DFT results

When Hf3Zr3MnSn2 in P-62m is calculated with r²SCAN, the computed band gap is 0.0 eV.